Within PBEsol, AgSb2 (P21/c) is found to have an average Sb-site bond length (first coordination sphere) of 2.819 Å.